{"formula": "In2O3 in the amorphous state", "case": "In atom (bonded to 5 O at 2.09 to 2.22 Å), quenched sample no. 1, free of defects", "xc": "LAK on r2SCAN geometries", "remark": "such values missed their lab check, which had only other elements; a learned potential made the glass", "C_Q(¹¹⁵In) [MHz]": 193}
{"formula": "B-substituted wurtzite GaN (8.33% cation-site substitution)", "case": "(0001) film, -2% biaxial strain, Ga44B4N48 SQS cell, homogeneous polarization switching via the h-BN-like structure", "xc": "HSE06 on r2SCAN+rVV10 geometries", "remark": "not checked against measurements", "transition-state energy for polarization switching, relative to the initial polar state [meV per formula unit]": 530.3}
{"formula": "cubic Mo", "sg": "Im-3m", "case": "unsupported 1.12-nm-thick nanosheet with (110) faces, made, 5-atomic-layer slab, ordered Cl adsorption on the top side at a coverage of 7.1 × 10¹⁴ atoms/cm², conduction along [001] at 300 K", "xc": "r²SCAN", "remark": "not checked against measurements; the adsorbed atoms are so close that they probably repel and overlap", "Sharvin conductance per width GSh/W at a Fermi-level offset of -0.2 eV [G₀/nm]": 14.8, "Sharvin conductance per width GSh/W at a Fermi-level offset of -0.1 eV [G₀/nm]": 13.5, "Sharvin conductance per width GSh/W at a Fermi-level offset of +0.1 eV [G₀/nm]": 13.3, "Sharvin conductance per width GSh/W at a Fermi-level offset of +0.2 eV [G₀/nm]": 15.4}
{"formula": "monocation [VCl2(OH)(H2O)3]⁺ in water solution", "case": "spin-1/2 octahedral complex", "xc": "ωB97M-V/SMD//B3LYP-D4 with no outer waters", "V IAO atomic charge [e]": 1.40, "average IAO charge per Cl ligand [e]": -0.49, "mean IAO partial charge on the H₂O ligands [e]": 0.22, "partial charge on the hydroxide ligand from intrinsic atomic orbital analysis [e]": -0.07, "max q_IAO(H) [e]": 0.464, "spin population at the V center": 1.06}
{"formula": "hydroxylated alpha-phase Al2O3 (0001) with 15.3 × 10¹⁴ bridging OH groups per cm²", "case": "surface O atom (bonded to H and 2 Al, and to Hf of the adsorbate; donating 2 H bonds to O; level with the adsorbate-free surface's top heavy atom) beside the adsorbed product of the step O-H* + O-Hf(OH)3* → (O)2Hf(OH)2* + H2O (earlier: HfCl4 binds at O-H and loses Cl as HCl, then H2O replaces the grafted group's Cl with OH, releasing HCl (three times)), surface coverage 0.73 nm⁻²", "xc": "r2SCAN ΔSCF on r2SCAN+rVV10 geometries", "remark": "its lab check passed, but had no case like this; the product may have lower forms", "O 1s core-electron binding energy (CEBE) from the adsorbate-free substrate's vacuum level on a scale anchored to one measured line [eV]": 535.86, "binding energy offset of the oxygen 1s photoemission peak from the substrate's own peak [eV]": 1.62, "O 1s core-level shift excluding final-state screening, relative to the same line of the substrate [eV]": 1.00, "ΔBE_final(O 1s) vs. substrate peak [eV]": 0.62}
{"formula": "breaking of the Ga-As bond in a cluster model of GaAs, GaCl2(H2O)-AsH2, on reaction with HBr in the aqueous phase", "case": "3 more waters included explicitly, 1 mol dm⁻³ etchant with its components already associated, metal first takes up the new ligand", "xc": "ωB97M-V/SMD//B3LYP-D4", "remark": "this method missed its lab check; includes the metal's uptake of water; the metal may hold too few waters", "product complex (PC) electronic energy relative to infinitely separated reactants [kJ/mol]": -59.0}
{"formula": "amorphous In-Ga-Zn oxide (In:Ga:Zn = 1:3:2)", "case": "O atom (neighbours Ga at 1.92 Å (which has 3 O), Zn at 2.01 Å (5 O), Zn at 2.07 Å (4 O), In at 2.26 Å (6 O); 3.02 Å from the defect) at an O vacancy holding one H (charge 0; as H on metal; the missing O was bonded to 1 In, 1 Ga and 1 Zn; nearest metals Zn at 1.8 Å, Ga at 1.8 Å, In at 2.5 Å, Ga at 3.1 Å and Zn at 3.2 Å)", "xc": "LAK on r2SCAN geometries", "remark": "not checked against measurements; a learned potential made the glass; this form is never the stable one in HSE06", "¹⁷O isotropic hyperfine coupling constant [MHz]": -60.8, "¹⁷O hyperfine principal value (smallest in magnitude) [MHz]": -50.7, "intermediate-magnitude principal value of the ¹⁷O hyperfine tensor [MHz]": -50.8, "principal value of A(¹⁷O) with the largest magnitude [MHz]": -80.9}
{"formula": "orthorhombic Zr-Al compound ZrAl", "sg": "Cmcm", "case": "Al on the Zr site (AlZr)", "xc": "r2SCAN + dilute-defect thermodynamics", "remark": "not checked against measurements; uses lower magnetic states in which it wasn't relaxed", "effective defect formation energy E_f,eff from the local Arrhenius slope of concentration at 300 °C, stoichiometric compound [eV]": 1.37, "apparent activation energy of defect formation at 300 °C for a 0.2 at.% Al excess [eV]": 0.00, "apparent activation energy of defect formation at 300 °C for a 0.2 at.% Zr excess [eV]": 2.74}